DFT results

HSE06 predicts that Mg5Pt6Al (Immm) has a formation enthalpy of -1.04 eV atom⁻¹.
r2SCAN gives SrPtS2O (Cmcm) a formation enthalpy of -1.18 eV atom⁻¹.
PBEsol predicts that SrCuTiH6 (F-43m) has a formation enthalpy of -0.04 eV atom⁻¹.
SevenNet-0 (machine-learned potential) gives Hg4ZnSe2Te3 (R3m) a formation enthalpy of -0.25 eV atom⁻¹.
rev-vdW-DF2 gives Hf2TaSe6 (R-3) a formation enthalpy of -1.14 eV atom⁻¹.
N12 predicts that MnNi6Hg (P4/mmm) (remark: doubtful: it includes the strain energy of another functional's geometry) has a formation enthalpy of 0.04 eV atom⁻¹.
PET-OMat-S (machine-learned potential) predicts that Pb4SSe2Te (I-42m) has a formation enthalpy of -0.36 eV atom⁻¹.
rSCAN gives NbNO5 (P4/nmm) (remark: doubtful: it includes the strain energy of another functional's geometry) a formation enthalpy of -1.23 eV atom⁻¹.